DD-RSH-CAM predicts that a Ge substitutional on Li in rhombohedral lithium metaniobate (R3c) (remark: this charge state isn't settled) has a minimum Ge–O interatomic distance in charge state +3 of 1.87 Å, a Ge dopant offset from the lattice site at q = +3 of 0.18 Å, a minimum Ge–O interatomic distance in charge state +1 of 2.09 Å and a Ge dopant offset from the lattice site at q = +1 of 0.04 Å. PBEsol on HSE06 geometries gives a substitutional Co dopant in diamond cubic elemental silicon (Fd-3m) (charge -1, spin 1, about Cs symmetry, nucleus: Si with 4 Si at 2.35 to 2.36 Å, 5.93 Å from the atom with the most spin, mean of 4 alike) a net unpaired spin inside the atomic Voronoi polyhedron of 0.021 electrons. r2SCAN+rVV10 predicts that the etch step (*O)2HfF2 + HF(g) + H2O(g) → (*O)HfF3 + *OH + H2O(g) (HF breaking the Hf-O back bond, with H2O as the proton's relay; once the site has reacted with 1 HF; Hf in place of the reacting Si atom; the site also has a dative bond to *OH) on α-cristobalite SiO2(101) with 4.9 single silanols per nm² (1.63 nm² cell) has a zero-point contribution to the pre-reaction co-adsorption energy of the two molecules of 0.16 eV and a ZPVE term in ΔEr (sep. reactants → sep. products) of 0.11 eV. rev-vdW-DF2 predicts that splitting of Al(C2H5)3F* into Al(C2H5)2F* and C2H5* on Al-terminated γ-TiAl(110) (remark: this method missed its lab check) has a forward barrier Ea,fwd, referenced to the adsorbed reactant of 0.66 eV. G0W0 from r2SCAN + r2SCAN relaxation energies predicts that Ru at an interstitial site in hexagonal lanthanum sesquioxide (P-3m1) (remark: a lower state may be missing; less sure for a partly filled d or f shell; r2SCAN misplaces the host's 4f levels; an unsure finite-size correction; a charge may not be stable; the host's gap may be too narrow; not converged with the cell's size; not checked against measurements) has an E(+4/+3) - E_VBM of 1.20 eV. r2SCAN ΔSCF on r2SCAN+rVV10 geometries predicts that an F atom (bonded to Si of the surface; one of 2 alike) of reacted XeF2 (split into Xe (with no bond to the surface) and 2 × F (on Si)) on bare CoSi2(111) slab whose topmost trilayer is Si–Co–Si (surface coverage 0.91 nm⁻²) (remark: its lab check passed, but had no case like this; other products may be lower) has a F 1s binding energy (referenced to the Fermi level, calibrated to one measured line) of 684.61 eV. DD-PBE0 predicts that the O-site F dopant in a-Ga2O3 (O site, pre-defect bonds to Ga of 1.81/1.89/1.90 Å, EF = EC, vs. ½F2 and ½O2) (remark: a learned potential made the glass; not checked against measurements; one site in one model; the ion has left its site, so it's more like an interstitial near a neutral vacancy) has a defect formation energy E^f[X^q] for q = -1 of -0.51 eV. r2SCAN-D4//ωB97X-D3(BJ) gives the gas-phase dissociation IrCp(C2Me2)(CO) → Ir(C2Me2)(CO) + Cp (C2Me2: 2-butyne) (remark: not checked against measurements) a bond dissociation energy at 0 K of 3.55 eV. r2SCAN+rVV10 gives polar orthorhombic (Pca21) HfO2 ((101) film at +2% biaxial strain, uniform polarization reversal through the tetragonal structure) (remark: this method missed its lab check; real films switch at far lower fields) an intrinsic switching field from the maximum slope of the energy path, forward of 14.7 MV/cm and a backward intrinsic coercive field (maximum-slope estimate from the switching path) of 14.6 MV/cm. ωB97M-V//ωB97X-D3(BJ) predicts that gas-phase elimination of atomic hydrogen from ScH2⁺ yielding ScH⁺ (remark: not checked against measurements; a ground state's spin is unsure) has a ΔE_diss(0 K) of 2.27 eV. r2SCAN+rVV10 gives SiH2I2 adsorbed on TiN(111) terminated by a NH monolayer that continues the N sublattice (coverage 1.08 × 10¹⁴ cm⁻², molecular state) (remark: not checked against measurements; an idealized termination; at best metastable, as a reacted form is lower in r2SCAN+rVV10) a binding energy to the surface (negative if bound) of -0.47 eV. r2SCAN+rVV10 predicts that polar orthorhombic (Pca21) HfO2 with Te on 3.12% of the cation sites (σ = 0, Hf31TeO64 SQS (one configuration), monodomain, direction 1 = longest axis, direction 3 = +P defined from the fluorite structure) (remark: not checked against measurements) has a stiffness coefficient C44 of 98 GPa, a stiffness coefficient C55 of 99 GPa and a stiffness coefficient C66 of 137 GPa.